PBEsol run on Cd1 K2 S3 Se1 Sn1 in Cm finished: calculated smallest direct gap = 1.396 eV
PET-MAD-S 1.6 (machine-learned potential) run on In5 Sb3 Se3 in Pmm2 finished: shear modulus (Hill average) = 12.44 GPa, Young's modulus (Hill average) = 32.21 GPa, Poisson's ratio (Hill average) = 0.294, longitudinal speed of sound in a polycrystal = 2.864 km/s, transverse speed of sound in a polycrystal = 1.547 km/s, elastic Debye temperature = 158.4 K